Calculated properties

1. TiSn2Se6 in C2/m, -3.6% uniaxial strain along [010]: rVV10 (remark: without LO-TO splitting) ω_max(Γ) 240 1/cm
2. triclinic ZnCu2GeSe2STe in #1: r²SCAN mean atomic volume 22.2 Å³/atom
3. NaHf2N3 in P-3m1, +0.5% biaxial strain in the (0001) plane: BLYP strain-induced change in total energy 0.729 meV/atom, average in-plane normal stress (+ tensile, − compressive) 2.209 GPa
4. rhombohedral Ca2BaSeO6 in #148, +2% biaxial strain in the (0001) plane: r²SCAN+D4 calculated minimum direct band gap 3.361 eV
5. rhombohedral ordered Cd0.4Hg0.4Zn0.2Se in #160: PBEsol (remark: without LO-TO splitting) ω_max(Γ) 216 1/cm
6. trigonal Cu2ZrLaSb2 in #164: HSE06 mean atomic volume 21.7 Å³/atom
7. TiSi in P4/mmm: rev-vdW-DF2 (remark: without LO-TO splitting) ω_max(Γ) 356 1/cm
8. A15 IrV3, +3% uniaxial strain along [001], other dimensions held: BEEF-vdW electronic DOS in a window of about ±0.2 eV centered on the Fermi energy 0.707 states/eV per atom, strain-induced change in total energy 15.66 meV/atom, axial stress under uniaxial loading (tensile positive) 12.12 GPa
9. cubic InAu4Sr in #216: PBEsol formation energy from the elements -0.42 eV atom⁻¹
10. tetragonal Zn3LiPd2Y6 in #107: r²SCAN+SOC calculated band-gap energy 0.00 eV
11. SrZnCdF6 in P312: HSE06 calculated band-gap energy 6.49 eV
12. tetragonal InHg2AgSe4 in #121: PET-MAD-S 1.6 (machine-learned potential) modulus of rigidity (Hill average) 10.58 GPa, modulus of elasticity (Hill average) 29.52 GPa, C11 54.48 GPa, C12 44.81 GPa, C13 42.97 GPa, C33 54.36 GPa